Formula & Space group & Case & Theory & Work function [eV] \\
\hline
Sc8As4Se3 & C2/m & (010) surface, ending in Sc4As2Se2 over Sc4As2Se & r2SCAN & 3.4 \\
TaCrSi & P-62m & (11-21) surface, ending in 2 Si over 2 Ta & r2SCAN & 4.6 \\
(101)-oriented orthorhombic CuPdRhS$_{4}$ surface & Imma & top layer Cu, then 3 S & r2SCAN & 6.1 \\
MoGa4 & Im-3m & (211) surface, ending in MoGa2 over 2 Ga & r2SCAN & 4.1 \\
(110)-oriented cubic Th$_{6}$Mg$_{23}$ surface & Fm$\bar{3}$m & top layer Th$_{2}$Mg$_{11}$, then 2 Mg & r2SCAN & 3.6 \\
(10$\bar{1}$1)-oriented hexagonal Dy$_{2}$Co$_{7}$B$_{3}$ surface & P6/mmm & top layer CoB, then 3 Co & r2SCAN & 4.2 \\
(010)-oriented orthorhombic La$_{2}$PtCu surface & Pmc2$_{1}$ & top layer a half-occupied layer of LaCu, then LaCu & r2SCAN & 2.7 \\
(001)-oriented orthorhombic NdPdSn surface & Pnma & top layer PdSn, then Nd & r2SCAN & 4.3 \\
(010)-oriented orthorhombic ScAlGe surface & Cmcm & top layer a half-occupied layer of Al, then Ge & r2SCAN & 4.2 \\
(101)-oriented D023 Pd$_{3}$In surface & - & top layer a half-occupied layer of Pd, then Pd, Pd and In & r2SCAN & 4.6 \\
(101)-oriented tetragonal SrNi$_{2}$Sn$_{2}$ surface & P4/nmm & top layer NiSn, then NiSn and NiSn & r2SCAN & 4.6 \\
(100)-oriented cubic CoIrP surface & F$\bar{4}$3m & top layer P, then CoIr & r2SCAN & 4.9 \\
TmFe2O4 & R-3m & (10-17) surface, ending in O over half a plane of Fe and O & r2SCAN & 4.2 \\
(111)-oriented full-Heusler Ni$_{2}$ZrIn surface & - & top layer Ni, then In & r2SCAN & 4.1 \\
(010)-oriented orthorhombic Sc$_{5}$SeS$_{4}$ surface & Immm & top layer Sc$_{5}$SeS$_{4}$, then Sc$_{5}$SeS$_{4}$ & r2SCAN & 2.8 \\
SrPd2Bi2 & P4/nmm & (100) surface, ending in SrPd2Bi2 over SrPd2Bi2 & r2SCAN+rVV10 & 4.0 \\
(10$\bar{1}$)-oriented monoclinic ScHf$_{2}$Zr$_{3}$N$_{6}$ surface & C2/m & top layer ScHf$_{2}$Zr$_{3}$N$_{6}$, then ScHf$_{2}$Zr$_{3}$N$_{6}$ & r2SCAN & 2.0 \\
(10$\bar{1}$1)-oriented rhombohedral NiPt$_{2}$Ag surface & R$\bar{3}$m & top layer Ag, then Pt & r2SCAN & 4.7 \\
(010)-oriented monoclinic MoAl$_{4}$ surface & Cm & top layer Mo, then Al & r2SCAN & 4.3 \\
(001)-oriented monoclinic Y$_{6}$P$_{2}$Se$_{3}$S surface & C2/m & top layer S, then Y & r2SCAN & 3.5 \\
(110)-oriented tetragonal Nb$_{3}$Ru$_{5}$B$_{2}$ surface & P4/mbm & top layer a half-occupied layer of Ru, then Nb$_{2}$Ru$_{2}$B$_{2}$ & r2SCAN & 4.1 \\
(001)-oriented tetragonal SrPd$_{2}$GaAl surface & P4/nmm & top layer Pd, then 2 Ga & r2SCAN & 4.2 \\
Mn3As2 & C2/m & (101) surface, ending in half a plane of Mn over half a plane of Mn, As, As, 2 Mn, half a plane of Mn, half a plane of Mn and As & r2SCAN & 3.9 \\
(011)-oriented orthorhombic Ti$_{4}$GeSi$_{7}$ surface & I2$_{1}$2$_{1}$2$_{1}$ & top layer TiSi$_{2}$, then TiGeSi & r2SCAN & 4.2 \\
(131)-oriented monoclinic Sc$_{6}$Se$_{2}$S$_{3}$ surface & C2/m & top layer Sc$_{6}$Se$_{2}$S$_{3}$, then Sc$_{6}$Se$_{2}$S$_{3}$ & r2SCAN & 2.9 \\
(100)-oriented cubic Co$_{5}$PtS$_{8}$ surface & F$\bar{4}$3m & top layer a half-occupied layer of Co, then 2 S & r2SCAN & 5.3 \\
(111)-oriented Heusler Co$_{2}$NbAl surface & - & top layer Nb, then Co & r2SCAN & 3.0 \\
(100)-oriented tetragonal IrAu$_{4}$Zn$_{5}$ surface & P4/mmm & top layer IrAu$_{4}$, then 5 Zn & r2SCAN & 4.9 \\
(100)-oriented cubic Ni$_{2}$CuSn surface & Fm$\bar{3}$m & top layer CuSn, then 2 Ni & r2SCAN & 4.4 \\
(001)-oriented tetragonal Sc$_{2}$IrPt surface & P4/mmm & top layer Pt, then Sc & r2SCAN & 5.0 \\
(110)-oriented C15 TaCo$_{2}$ surface & - & top layer a half-occupied layer of Co, then TaCo & r2SCAN & 4.3 \\
(101)-oriented tetragonal Ba$_{2}$Mn$_{3}$Sb$_{2}$O$_{2}$ surface & I4/mmm & top layer MnO, then Sb & r2SCAN & 3.4 \\